Simulation summary

Calculations on the reaction Al(N(CH3)2)(CH3)2* → Al(N(CH3)2)(CH3)* + CH3* on Mo(110) with harmonic transition-state theory on rev-vdW-DF2 (remark: this method missed its lab check on barriers; no saddle, as the path falls straight to the products) yield a log10 of the reverse rate constant in s⁻¹ at 300 °C, per site at unit coverages of 7.8 and a log10 of the reactive sticking probability at 300 °C of 0.0.
Calculations on the Langmuir–Hinshelwood step MoH2* + H* → MoH* + H2* on the Si-terminated (10-11) plane of hexagonal-phase MoSi2 with harmonic transition-state theory on RPBE//rev-vdW-DF2 (remark: the saddle is only one stage's, and another may be higher; DFT didn't follow the whole path) yield a log10 of the reverse rate constant in s⁻¹ at 300 °C, per site at unit coverages of 8.4.